- Ag₂AsPN₄ (space group I-4, #82): optB88-vdW shear modulus (VRH average) 56.79 GPa, Young's modulus (Voigt–Reuss–Hill average) 150.6 GPa, maximum phonon frequency at Γ (simulation cell) 879.2 cm-1, mixing energy relative to AgPN₂ and AgAsN₂ in the I-42d structure 6.774 meV/atom, Hill-averaged Poisson ratio 0.326, speed of sound (longitudinal, polycrystalline) 5.883 km/s
- Zn₂SnSe₄ (space group I-42m, #121): PET-OMat-S (machine-learned potential) shear modulus (VRH average) 18.07 GPa, Young's modulus (Voigt–Reuss–Hill average) 45.03 GPa, elastic constant C11 42.43 GPa, elastic constant C12 18.97 GPa, elastic constant C13 24.11 GPa, elastic constant C33 48.54 GPa
- Ca4AsSe2Cl (space group I4/mmm): PET-MAD-S 1.6 (machine-learned potential) shear modulus (VRH average) 31.06 GPa, Young's modulus (Voigt–Reuss–Hill average) 75.37 GPa, elastic constant C11 107.4 GPa, elastic constant C12 17.54 GPa, elastic constant C13 17.48 GPa, elastic constant C33 78.37 GPa
- scheelite HfGeO₄: PET-OMAD-S (machine-learned potential) shear modulus (VRH average) 94.84 GPa, Young's modulus (Voigt–Reuss–Hill average) 249.9 GPa, elastic constant C11 419.1 GPa, elastic constant C12 176.3 GPa, elastic constant C13 138.0 GPa, elastic constant C33 334.3 GPa
- Li₃PSe₄ (space group Pmn2₁, #31): PET-MAD-S 1.6 (machine-learned potential) shear modulus (VRH average) 11.17 GPa, Young's modulus (Voigt–Reuss–Hill average) 29.62 GPa, Hill-averaged Poisson ratio 0.326, speed of sound (longitudinal, polycrystalline) 3.617 km/s, polycrystalline shear wave velocity 1.838 km/s, elastic Debye temperature θD 215.4 K
- ordered CdSnAs₁.₅Sb₀.₅ (space group C2, #5): PBEsol shear modulus (VRH average) 22.03 GPa, Young's modulus (Voigt–Reuss–Hill average) 57.81 GPa, Hill-averaged Poisson ratio 0.312, speed of sound (longitudinal, polycrystalline) 3.759 km/s, polycrystalline shear wave velocity 1.965 km/s, elastic Debye temperature θD 212.0 K
- MgPb₃S₂Se₂ (space group R3m, #160): MACE-MPA-0 (machine-learned potential) shear modulus (VRH average) 22.92 GPa, Young's modulus (Voigt–Reuss–Hill average) 59.66 GPa, elastic constant C11 74.19 GPa, elastic constant C12 33.85 GPa, elastic constant C13 39.24 GPa, elastic constant C33 77.79 GPa
- SrVNO2 (space group P4mm): PET-OMAD-S (machine-learned potential) shear modulus (VRH average) 60.53 GPa, Young's modulus (Voigt–Reuss–Hill average) 151.6 GPa, maximum phonon frequency at Γ (simulation cell) 992.0 cm-1, Hill-averaged Poisson ratio 0.252